DFT results

When CoRhF6 (P-1) is calculated with HSE06, the electronic contribution to the dielectric constant is 3.76, the RI is 1.94, the n_max − n_min is 0.421, the sub-gap reflectivity R is 0.102 and the electronic polarizability is 11.1 Å³ per formula unit. When Mg2PdO4 (Cmmm) is calculated with HSE06, the electronic contribution to the dielectric constant is 4.43, the RI is 2.10, the n_max − n_min is 0.650, the sub-gap reflectivity R is 0.127 and the electronic polarizability is 9.65 Å³ per formula unit. When GeTeSe (P1) is calculated with r²SCAN and r²SCAN+rVV10, the electronic contribution to the dielectric constant is 10.2, the ionic part of the relative permittivity is 3.20, the RI is 3.20, the n_max − n_min is 0.535, the sub-gap reflectivity R is 0.274 and the electronic polarizability is 16.7 Å³ per formula unit. We ran HSE06 on Cd(BH4)2 (P42nm) and found that its electronic contribution to the dielectric constant is 2.88, its RI is 1.70, its n_max − n_min is 0.022, its sub-gap reflectivity R is 0.067 and its electronic polarizability is 9.60 Å³ per formula unit. When Ba2SrY2Cu2PtO10 (C2/m) is calculated with HSE06, the electronic contribution to the dielectric constant is 4.27, the RI is 2.07, the n_max − n_min is 0.160, the sub-gap reflectivity R is 0.121 and the electronic polarizability is 31.4 Å³ per formula unit. When Sm3TaO7 (C2221) is calculated with HSE06, the electronic contribution to the dielectric constant is 4.05, the RI is 2.01, the n_max − n_min is 0.036, the sub-gap reflectivity R is 0.113 and the electronic polarizability is 18.7 Å³ per formula unit. When CoP2O6 (C2/c) is calculated with HSE06, the electronic contribution to the dielectric constant is 2.67, the RI is 1.63, the n_max − n_min is 0.019, the sub-gap reflectivity R is 0.058 and the electronic polarizability is 9.16 Å³ per formula unit. We ran HSE06 on Pr2SiO4Te (Pbcm) and found that its electronic contribution to the dielectric constant is 5.35, its RI is 2.31, its n_max − n_min is 0.039, its sub-gap reflectivity R is 0.157 and its electronic polarizability is 18.5 Å³ per formula unit. We ran r²SCAN and HSE06 on Sr4RuO6 (R-3c) and found that its electronic contribution to the dielectric constant is 4.12, its ionic part of the relative permittivity is 11.4, its RI is 2.03, its n_max − n_min is 0.058, its sub-gap reflectivity R is 0.116 and its electronic polarizability is 19.8 Å³ per formula unit. We ran HSE06 on Co2FeGeO6 (R3) and found that its electronic contribution to the dielectric constant is 5.27, its RI is 2.30, its n_max − n_min is 0.062, its sub-gap reflectivity R is 0.155 and its electronic polarizability is 13.5 Å³ per formula unit. We ran r²SCAN and HSE06 on GdF3 (Pnma) and found that its electronic contribution to the dielectric constant is 2.57, its ionic part of the relative permittivity is 8.23, its RI is 1.60, its n_max − n_min is 0.036, its sub-gap reflectivity R is 0.054 and its electronic polarizability is 4.12 Å³ per formula unit. As measured, it has a refractive index of 1.567 (at 589 nm, least principal value). We ran r²SCAN and r²SCAN+rVV10 on Ba2YAlS5 (Cmc21) and found that its electronic contribution to the dielectric constant is 4.85, its ionic part of the relative permittivity is 6.42, its RI is 2.20, its n_max − n_min is 0.077, its sub-gap reflectivity R is 0.141 and its electronic polarizability is 31.4 Å³ per formula unit.